Computed values

With r2SCAN, we obtain for a H interstitial defect (Hᵢ) in Pt₂ULa (Pmmn, orthorhombic) a binding energy (BE) of one additional H atom of 0.34 eV, a V(host + one H atom) − V(host) of 2.1 Å^3 and a net cell magnetic moment change ΔM for one added H atom of 0.20 Bohr magnetons.

With r2SCAN, we obtain for Zr₃AsN₃ (21̄1̄2) (P3̄1m, trigonal) a vacuum work function of 4.57 eV.

With r2SCAN, we obtain for Cu₂IrRhB₂ (Cc, monoclinic) (slab: large) (remark: −1.32 eV and −1.29 eV on other faces) a r²SCAN adsorption energy of NH₃ of -1.10 eV.

With r2SCAN+U, we obtain for VAlO₄ (Cmcm, orthorhombic) an E_f of -2.77 eV per atom.